PBEsol ΔSCF on r2SCAN+rVV10 geometries run on AlN(10-10) with one NH2 adsorbed at each top-layer Al site and one H at each top-layer N site, Zr atom (bonded to 4 Cl, and to 2 N of the surface) of intact adsorbed ZrCl4, coverage 1.08 per nm² (remark: not checked against measurements; less sure for a transition metal in a compound) finished: Zr 3d5/2 CLS relative to Zr coordinated to 4 Cl in an isolated ZrCl4 molecule = -3.22 eV
HSE06 ΔSCF on r2SCAN+rVV10 geometries run on bare (-111) surface of monoclinic ZrO2, surface Zr atom (bonded to 5 O, and to O of the adsorbate; 1.0 Å below the adsorbate-free surface's top heavy atom) beside reacted tBuOH (split into C4H9O (on Zr) and H (on O)), coverage 0.75 per nm² (remark: its lab check passed, but had no case like this; other products may be lower; less sure for a transition metal in a compound) finished: Zr 3d5/2 chemical shift referenced to the substrate's own Zr 3d5/2 line = -0.13 eV
PBEsol ΔSCF on r2SCAN+rVV10 geometries run on TiN(111), with a full layer of NH in the places of the next N, Zr atom (in Cl3Zr; bonded to 3 Cl, and to 3 N of the surface) of the adsorbed product of the step N-H* + ZrCl4 → N-ZrCl3* + HCl, coverage 1.08 per nm² (remark: not checked against measurements; an idealized termination; the product may have lower forms; less sure for a transition metal in a compound) finished: EB(Zr 3d5/2) + Φ(adsorbate-free surface) − EB(Zr 3d5/2 of Zr bonded to 4 Cl in gas-phase ZrCl4) = -5.62 eV
PBEsol ΔSCF on r2SCAN+rVV10 geometries run on α-cristobalite SiO2(101) surface with 4.9 single silanol groups per nm², Zr atom (in C9H17N2O3Zr; bonded to 2 N and 3 C, and to O of the surface) of the adsorbed product of the step O-Zr(C5H5)(NMe2)2* + O3 → O-Zr(NMe2)2(C5H5O3)* (earlier: ZrCp(NMe2)3 binds at O-H and loses NMe2 as HNMe2), coverage 0.61 per nm² (remark: not checked against measurements; the product may have lower forms; less sure for a transition metal in a compound) finished: core-electron binding-energy shift, Zr 3d5/2, relative to Zr bonded to 3 N and 5 C in ZrCp(NMe2)3 gas = 0.66 eV
PBEsol ΔSCF on r2SCAN+rVV10 geometries run on clean NiSi(010) surface (indexed in Pnma with b as the shortest axis), Zr atom (bonded to 3 N and 5 C, and to Si and Ni of the surface) of intact adsorbed ZrCp(NMe2)3, coverage 0.44 per nm² (remark: not checked against measurements; the thin slab distorts; the surface is metastable, as it has a lower form; partly dissociated, with a bond stretched by over 18%; less sure for a transition metal in a compound) finished: core-level Zr 3d5/2 binding-energy shift (relative to Zr bonded to 3 N and 5 C in gaseous ZrCp(NMe2)3, after adding the adsorbate-free surface's work function) = 0.18 eV
PBEsol ΔSCF on r2SCAN+rVV10 geometries run on Si0.5Ge0.5(100) slab with one Si-bound OH and one Ge-bound H per dimer, alternating between the two sides of the row, Zr atom (in C8H25N4Zr; bonded to 4 N, and to O of the surface) of reacted Zr(NMe2)4 (turned into C8H25N4Zr (with H from the slab, on O)), coverage 0.82 per nm² (remark: not checked against measurements; one random arrangement of the alloy; other products may be lower; less sure, as electrons probably drifted into a level that the hole pulls down; less sure for a transition metal in a compound) finished: Zr 3d5/2 XPS binding-energy shift relative to Zr bonded to 4 N in gas-phase tetrakis(dimethylamino)zirconium = -0.35 eV
PBEsol ΔSCF on r2SCAN+rVV10 geometries run on clean wz-ZnO(10-10) surface, Zr atom (in C9H17N2Zr; bonded to 2 N and 5 C, and to 2 O of the surface) of the adsorbed product of the step ZrCp(NMe2)3 → Zr(C5H5)(NMe2)2* + NMe2*, coverage 0.75 per nm² (remark: not checked against measurements; the product may have lower forms; less sure for a transition metal in a compound) finished: core-electron binding-energy shift, Zr 3d5/2, relative to Zr bonded to 3 N and 5 C in ZrCp(NMe2)3 gas = 1.45 eV
PBEsol ΔSCF on r2SCAN+rVV10 geometries run on amorphous Ta2O5 with 4.7 OH per nm², Zr atom (in C4H14N2OZr; bonded to O and 2 N, and to 3 O of the surface) of the adsorbed product of the step O-Zr(NMe2)3* + H2O → O-Zr(NMe2)2(OH)* + HNMe2 (earlier: Zr(NMe2)4 binds at O-H and loses NMe2 as HNMe2), coverage 0.79 per nm² (remark: not checked against measurements; one small patch, and a learned potential made the glass; the surface is metastable, as it has a lower form; one NMe2 had taken a further hydrogen beforehand, which the equation doesn't show; the product may have lower forms; less sure for a transition metal in a compound) finished: Zr 3d5/2 XPS binding-energy shift relative to Zr bonded to 4 N in gas-phase tetrakis(dimethylamino)zirconium = 1.18 eV
PBEsol ΔSCF on r2SCAN+rVV10 geometries run on bare (-111) surface of monoclinic HfO2, Zr atom (in C9H17N2Zr; bonded to 2 N and 5 C, and to 2 O of the surface) of the adsorbed product of the step ZrCp(NMe2)3 → Zr(C5H5)(NMe2)2* + NMe2*, coverage 0.76 per nm² (remark: not checked against measurements; the product may have lower forms; less sure for a transition metal in a compound) finished: core-electron binding-energy shift, Zr 3d5/2, relative to Zr bonded to 3 N and 5 C in ZrCp(NMe2)3 gas = 1.18 eV
RPBE ΔSCF on r2SCAN+rVV10 geometries run on bare Cu(111), Zr atom (bonded to 4 N, and to Cu of the surface) of intact adsorbed Zr(NEtMe)4, coverage 0.67 per nm² (remark: not checked against measurements; less sure for a transition metal in a compound) finished: core-level Zr 3d5/2 binding-energy shift (relative to Zr bonded to 4 N in gaseous Zr(NEtMe)4, after adding the adsorbate-free surface's work function) = 0.04 eV